Calculations on the reaction Si3H8(g) + H* → SiH3* + Si2H6(g) (exchange with a surface group; the molecule's Si atom gives one of its own H atoms to the leaving group, and takes the surface's) at a surface Ge atom next to Si on H-covered Si(001)-2×1 (2.36 nm² cell) with RPBE//r²SCAN+rVV10 (remark: not checked against measurements) yield an energy barrier measured from the adsorbed state of 1.75 eV, an ETS relative to separated reactants of 2.12 eV, a reverse activation barrier measured from the adsorbed final state of 1.88 eV and an overall kinetic barrier for reaction and desorption (largest cumulative climb between any state and a later one) of 2.12 eV.
Calculations on the reaction O-H* + HfCp2Me2 → O-Hf(C5H5)Me2* + CpH (HfCp2Me2 = bis(cyclopentadienyl)dimethylhafnium) on amorphous Al2O3 surface with an OH density of 7.2 nm⁻² (surface cell area 1.11 nm²) with r²SCAN+rVV10 (remark: this method missed its lab check on barriers; a lower path may exist; includes a surface proton's move; one patch of a glass that a learned potential made; the slab has a lower form) yield a reaction barrier from the adsorbed state of 0.83 eV.
With HSE06-D3(BJ)//r²SCAN+rVV10, we obtain for the etch step (*Ge)(*Si)(*SiCl)SiCl + HCl(g) → (*Si)(*SiCl)SiCl2 + *GeH (HCl breaking the Si-Ge back bond; Ge in place of one of the site's Si neighbours) on chlorine-passivated Si(100)-2×1 surface with one chlorine atom on each dimer atom (cell area 1.18 nm²) (remark: r2SCAN+rVV10 missed its lab check on barriers) an activation energy Ea with respect to the adsorbed reactant state of 1.73 eV, a TS energy relative to isolated reactants of 1.58 eV, an Ea (reverse) of 1.22 eV and an Ea,overall (largest value of later-state energy minus earlier-state energy) of 1.73 eV.
Calculations on the reaction MoCl5 → MoCl4* + Cl* (opening one of the surface's Si-O bonds) on a-SiO2 surface covered with fluorine at 4.1 atoms/nm² (surface cell area 1.45 nm²) with rev-vdW-DF2//r²SCAN+rVV10 (remark: r2SCAN+rVV10 missed its lab check on barriers; one patch of a glass that a learned potential made; the slab has a lower form) yield a reaction barrier from the adsorbed state of 1.22 eV and an ETS relative to the separated reactants of 0.70 eV.
With optB88-vdW//r²SCAN+rVV10, we obtain for the reaction O-H* + HfCl4 → O-HfCl3* + HCl on hydroxylated monoclinic ZrO2(-111) with 4.5 bridging OH nm⁻² (surface cell area 1.33 nm²) (remark: r2SCAN+rVV10 missed its lab check on barriers; a higher saddle may lie on the way; an unconfirmed saddle; includes a rearrangement of the surface; the saddle covers only part of the step; the saddle may be that of another motion) a reaction barrier from the adsorbed state of 1.03 eV.
With optB88-vdW//r²SCAN+rVV10, we obtain for the reaction NH2* + toluidine → C7H8N* + NH3 (toluidine = p-toluidine) on amorphous Si3N4 with 4.3 NH2 and 4.3 NH per nm² (1.16 nm² cell) (remark: r2SCAN+rVV10 missed its lab check on barriers; crowded by its periodic images; its edge-sharing tetrahedra may be unusually reactive; one patch of a glass that a learned potential made; the slab has a lower form) a reaction barrier from the adsorbed state of 1.73 eV and an ETS relative to the separated reactants of 0.74 eV.
With rev-vdW-DF2//r²SCAN+rVV10, we obtain for the ligand transfer Cl* + CH3COOH → CH3COO* + HCl, which hands CH3COO to a top Hf atom (originally bonded to 4 O and 3 Cl) on chlorinated m-HfO2(-111), Cl areal density 9.2 × 10¹⁴ cm⁻² (1.31 nm² supercell) (remark: r2SCAN+rVV10 missed its lab check on barriers; includes the strain of a crowded layer) an energy barrier from the adsorbed state of 1.15 eV, a transition state energy with respect to the separated reactants of 0.60 eV and an overall barrier height with desorption, max(Ej − Ei) for state j after state i of 1.15 eV.
With RPBE//r²SCAN+rVV10, we obtain for the reaction C (second layer) + Si (top layer) → C (top layer) + Si (second layer) (direct exchange between the top two layers; the two bonded atoms swap places directly, with no adatom or vacancy to help) on Si(001)-(2×1):H at an in-plane strain of −3.0% (2.22 nm² supercell) (remark: not checked against measurements) an energy barrier of 3.03 eV and an energy barrier of the reverse step of 3.26 eV.